First-principles data

- ordered Sn0.125Ge0.5Si0.375 (P-43m), (100)-oriented surface: DFT-r2SCAN valence band maximum below the vacuum level 4.86 eV
- α-diterbium trisulfide, (100)-oriented surface: DFT-r2SCAN (remark: 4f levels left out) valence band maximum below the vacuum level 6.42 eV
- B4C (Cm), (010) surface: DFT-r2SCAN valence band maximum below the vacuum level 5.53 eV
- strontium oxyorthosilicate (P4/ncc), (100)-oriented surface: DFT-r2SCAN valence band maximum below the vacuum level 3.57 eV
- OsSeS (Pmn21), (110) surface: DFT-r2SCAN valence band maximum below the vacuum level 4.73 eV
- Li4MgGa2SnO8 (P43212), (100) surface: DFT-r2SCAN valence band maximum below the vacuum level 5.95 eV
- CuBe2AlS4 (Pmn21), (110) surface: DFT-r2SCAN valence band maximum below the vacuum level 5.81 eV
- calcite-type indium(III) borate, (10-14)-oriented surface: DFT-r2SCAN valence band maximum below the vacuum level 7.12 eV
- ordered In0.25Al0.75N (Cm), (010)-oriented surface: DFT-r2SCAN valence band maximum below the vacuum level 5.59 eV
- silver(I) metaphosphate (P2_1/c), (101)-oriented surface: DFT-r2SCAN valence band maximum below the vacuum level 6.20 eV
- InGa2AlO6 (C2/m), (100) surface: DFT-r2SCAN valence band maximum below the vacuum level 7.07 eV
- ZrSn2N4 (Imma), (110)-oriented surface: r2SCAN+rVV10 valence band maximum below the vacuum level 5.21 eV
- Bi2MgTe4 (R-3m), (0001)-oriented surface: r2SCAN+rVV10 valence band maximum below the vacuum level 5.42 eV
- PdAlF5 (C2/c), (100)-oriented surface: DFT-r2SCAN valence band maximum below the vacuum level 7.94 eV
- Mg2Al2Si6C7O3 (P-3m1), (11-20) surface: r2SCAN+rVV10 valence band maximum below the vacuum level 4.79 eV
- K3Ag3Bi2 (R-3m), (0001) surface: DFT-r2SCAN valence band maximum below the vacuum level 3.15 eV
- Y6Mg3O2N2H2Se6 (P-1), (1-22)-oriented surface: DFT-r2SCAN valence band maximum below the vacuum level 5.10 eV
- MgIn2SnN4 (Pmn2_1), (110)-oriented surface: r2SCAN+rVV10 valence band maximum below the vacuum level 5.23 eV
- NaPa3O8 (R-3m), (0001)-oriented surface: r2SCAN+rVV10 valence band maximum below the vacuum level 3.61 eV
- MgRuS2 (P-3m1), (01-12) surface: DFT-r2SCAN valence band maximum below the vacuum level 4.02 eV
- LiPaO3 (Cmcm), (010)-oriented surface: r2SCAN+rVV10 valence band maximum below the vacuum level 4.98 eV
- RaTiO3 (P6_3/mmc), (11-26)-oriented surface: r2SCAN+rVV10 valence band maximum below the vacuum level 5.37 eV
- RbCeSnSe4 (P4/nbm), (101) surface: DFT-r2SCAN valence band maximum below the vacuum level 4.63 eV
- AgCr2F7 (C2/c), (100)-oriented surface: DFT-r2SCAN valence band maximum below the vacuum level 5.53 eV